First-principles data

Crystal  Space group  Method  Theoretical direct gap Eg,dir with spin-orbit coupling included [eV]
eakerite (Ca2Al2SnSi6O18(OH)2·2H2O)  -  r2SCAN  5.37
TlAcCl  R-3m  r2SCAN+rVV10  0.62
PbLuCuSeS2  Cmcm  r2SCAN  1.51
Li2GaAlTe4  I-4  r2SCAN+rVV10  2.31
lithium zinc actinium fluoride LiZnAcF6  P312, trigonal  r2SCAN  6.04
C14H8Cl2F4Hg2O2  Cc, monoclinic  r2SCAN+rVV10  3.77
ThHfN2Se  P2_1/m, monoclinic  r2SCAN  2.94
lithium thallium beryllium chloride LiTlBe2Cl6  C2/c, monoclinic  r2SCAN+rVV10  4.77
La2I3Cl3  P-6, hexagonal  r2SCAN+rVV10  2.84
rubidium osmium hydride Rb3OsH7  P4_2/mnm, tetragonal  r2SCAN  1.84
Ra2PbF6  Immm  r2SCAN  5.24
potassium bismuth uranium oxide K2BiUO6  P4/m, tetragonal  r2SCAN  1.06
YSbO2S  P2_1/m, monoclinic  r2SCAN  2.93
CaSn2Se3  P-3m1  r2SCAN+rVV10  0.41
radium thorium titanium oxide Ra2ThTiO6  Fm-3m, cubic  r2SCAN  3.15
C12H9Cl3INO  P-1, triclinic  r2SCAN+rVV10  3.38
CsAcNb2O7  P4/mmm  r2SCAN  2.20
Na3Li2NpO6  C2/m  r2SCAN  1.16
barium lead tin selenide BaPb2Sn3Se6  C2/m, monoclinic  r2SCAN+rVV10  0.51
RbCdSnBr5  C2/c  r2SCAN+rVV10  2.50
Rb2Ti(IO3)6  R-3, rhombohedral  r2SCAN  3.14
Na3In3SnO8  R-3m  r2SCAN  2.85
sodium lithium hafnium chloride NaLiHfCl6  P-31c, trigonal  r2SCAN+rVV10  4.56
potassium thallium zinc fluoride K2TlZn2F7  I4/mmm, tetragonal  r2SCAN  4.79
strontium cerium thorium nitride Sr2CeThN4  P2/m, monoclinic  r2SCAN  0.95
K2SnSb2Se6  P-3  r2SCAN+rVV10  1.27
silver bismuth telluride AgBi5Te8  F-43m, cubic  r2SCAN+rVV10  0.63
CdAlSbSe  R3m, rhombohedral  r2SCAN+rVV10  0.70
rubidium cerium actinium oxide Rb3CeAc3O8  R-3m, rhombohedral  r2SCAN  2.25
Ba2ZnBiSb  Cmc21  r2SCAN+rVV10  0.11
Bi2CdO2Se2  P42/nmc  r2SCAN  1.27
PbAcO2F  P2_1/m, monoclinic  r2SCAN  3.01